With r2SCAN+D3(BJ)-ATM, we obtain for GaAg2BSSe3 (P1, No. 1) (remark: doubtful: it includes the strain energy of another functional's geometry) an alloy formation enthalpy from the C2 parent compounds Ag2B2SSe3 and Ag2Ga2SSe3 of 0.442 meV/atom.